Calculated properties

HfLi$_2$N$_2$ [P$\bar{3}$m1]
functional: TASK
TASK-calculated energy separation between the lowest direct gap and the fundamental gap: 0.88 eV